Computed values

Ag7RhP8N16 (P2) | r2SCANh (remark: the magnetic order is undecided) | net spin moment: 0.0 μ_B/atom
NbNi2Te2 (Pnma) | r2SCAN+rVV10 | net spin moment: 0.0 μ_B/atom
MgIr3Ge2 (Pnma) | r2SCAN meta-GGA | net spin moment: 0.0 μ_B/atom
VCoAs (Pnma) | r2SCAN meta-GGA | net spin moment: 0.0 μ_B/atom
KLa3Eu2 (P-3m1) | r2SCAN+rVV10 | net spin moment: 0.0 μ_B/atom
MgIn2SnN4 (Pc) | r2SCAN+rVV10 | net spin moment: 0.0 μ_B/atom
Lu2MnSi4 (Amm2) | r2SCAN meta-GGA | net spin moment: 0.0 μ_B/atom
Sn7Ge24MoTe32 (R3m) | r2SCAN+rVV10 | net spin moment: 0.1 μ_B/atom
K6H4O (R-3c) | r2SCAN+rVV10 | net spin moment: 0.0 μ_B/atom
Li3TaO4 (P2/c) | r2SCAN meta-GGA | net spin moment: 0.0 μ_B/atom
Cd4Zn4S7 (F-43m) | r2SCAN meta-GGA | net spin moment: 0.0 μ_B/atom
CsYTe4 (P4/mcc) | r2SCAN+rVV10 | net spin moment: 0.0 μ_B/atom